Calculated properties

When the (100) surface of monoclinic K2CdSbH (P2_1/m, no. 11) (t_film = 14.1 Å) is calculated with AM05, the electron affinity (EA) is 0.4 eV. We ran r²SCAN on the (001) surface of monoclinic La2GaN3 (C2/c, no. 15) (t_film = 5.9 Å) and found that its electron affinity (EA) is 2.1 eV. We ran HSE03 on the (010) surface of monoclinic ZrVS4 (Pc, no. 7) (t_film = 18.1 Å) and found that its electron affinity (EA) is 5.3 eV. When the (100) surface of tetragonal ordered CdS0.2Se0.8 (I-4m2, no. 119) (t_film = 8.5 Å) is calculated with GGA-PBEsol, the electron affinity (EA) is 4.4 eV. When the (11-20) surface of rhombohedral RbSbTe2 (R3m, no. 160) (t_film = 6.7 Å) is calculated with r²SCAN, the electron affinity (EA) is 3.3 eV. We ran vdW-DF2 on the (100) surface of tetragonal Cs2CuAuI6 (I4/mmm, no. 139) (t_film = 16.1 Å) and found that its electron affinity (EA) is 5.1 eV. When the (101) surface of tetragonal Cs2TeCl4I2 (I4/mmm, no. 139) (t_film = 18.8 Å) is calculated with HSE, the electron affinity (EA) is 3.5 eV. When the (11-20) surface of HfTeH2 (R3m) (8.9 Å film) is calculated with HSE, the electron affinity (EA) is 3.6 eV. When an ultrathin sheet of trigonal ordered In0.5Ga0.5S0.5Te0.5 (P-3m1, no. 164) (2-layer-thick film) is calculated with rVV10, the electron affinity (EA) is 4.8 eV. We ran GGA-PBEsol on the (11-20) surface of rhombohedral KScSeTe (R3m, no. 160) (t_film = 4.1 Å) and found that its electron affinity (EA) is 3.1 eV. When the (100) surface of tetragonal YScInN3 (P4/nmm, no. 129) (t_film = 8.3 Å) is calculated with r²SCAN, the electron affinity (EA) is 3.6 eV. When the (100) surface of Y5SbBi4 (Immm) (4.4 Å film) is calculated with r²SCAN, the electron affinity (EA) is 3.6 eV. When the (111) surface of Cs2UBr6 (Fm-3m) (6.4 Å film) is calculated with HSE, the electron affinity (EA) is 3.2 eV. We ran OFR2 on a sheet of ZrSn3Se8 (P2/m) (2 layers) and found that its electron affinity (EA) is 5.7 eV. When the (001) surface of tetragonal potassium uranate (I4/mmm, no. 139) (t_film = 13.2 Å) is calculated with HSE, the electron affinity (EA) is 0.8 eV. We ran DFT-LDA on the (010) surface of orthorhombic KNaPdS2 (Cmc2_1, no. 36) (t_film = 22.0 Å) and found that its electron affinity (EA) is 3.6 eV. When the (11-20) surface of rhombohedral Cs4BeP2 (R-3m, no. 166) (t_film = 6.0 Å) is calculated with r2SCAN+SOC, the electron affinity (EA) is 0.8 eV. We ran HISS on the (11-20) surface of RbEuS2 (R-3m) (4.1 Å film) (remark: doubtful: this k-mesh is coarse for a metal) and found that its electron affinity (EA) is 3.3 eV. We ran optB88-vdW on an ultrathin sheet of monoclinic InGa2Te2Se (Cm, no. 8) (2-layer-thick film) and found that its electron affinity (EA) is 3.8 eV. When the (010) surface of orthorhombic Rb2PdO2 (Immm, no. 71) (t_film = 6.1 Å) is calculated with GGA-PBEsol, the electron affinity (EA) is 0.8 eV. We ran optB88-vdW on the (100) surface of orthorhombic Na2PdSe2 (Cmc2_1, no. 36) (t_film = 3.7 Å) and found that its electron affinity (EA) is 3.0 eV. We ran GGA-PBEsol on the (110) surface of PdTl2F6 (Fm-3m) (6.0 Å film) and found that its electron affinity (EA) is 5.4 eV. When the (100) surface of tetragonal ordered Mg0.2Cd0.8S (I-4m2, no. 119) (t_film = 4.1 Å) is calculated with mBEEF, the electron affinity (EA) is 3.7 eV. We ran GGA-PBEsol on the (101) surface of tetragonal Ca3W2N6 (I4/mmm, no. 139) (t_film = 3.8 Å) and found that its electron affinity (EA) is 2.5 eV.